Simulation summary

[RPBE] fluorine diffusion along the CSL heterointerface of Ir(111) and O-terminated low-quartz SiO2(0001), surface cell ratio 13:4, misorientation 13.9°, ε1 = -0.4% and ε2 = -0.4% in SiO2 (remark: the same calculation in r2SCAN missed its lab check; an idealized interface): energy difference between substitutional F and the most stable state of F there = 0.47 eV, energy of the F–vacancy pair on the Ir lattice sites above the F ground-state configuration there = 0.00 eV